DFT results

Task: estimate the rVV10 result for Sn2NbTe2 (I4/mmm).
Answer: near-Fermi-level density of states (DOS, window half-width ≈ 0.2 eV) 0.640 states/eV per atom, Hill shear modulus 22.12 GPa, VRH Young's modulus 56.41 GPa, C11 97.03 GPa, C12 33.32 GPa and C13 19.48 GPa